La6In2NO (space group Fm-3m), neutral C at an interstitial site, 40-atom supercell, referenced to the pure elements
functional: DFT (LDA)
remark: doubtful: it includes the strain energy of another functional's geometry
E_form: 1.0 eV